formula & symmetry & theory & result \\
\hline
GaSnTaO6 & P-31c & DFT (r2SCAN) & calculated least direct gap 3.65 eV; calculated band gap with spin-orbit coupling 3.48 eV \\
tetragonal Sr2ZrF8 (strontium zirconium fluoride) & No. 121 & hybrid DFT (HSE06) & calculated least direct gap 8.94 eV; calculated band gap with spin-orbit coupling 8.80 eV \\
tetragonal Li2CaPuS4 (lithium calcium plutonium sulfide) & No. 119 & hybrid DFT (HSE06) & calculated least direct gap 1.69 eV \\
C4H16Mn2N2O14P2 & P21/c & hybrid DFT (HSE06) & calculated least direct gap 3.76 eV \\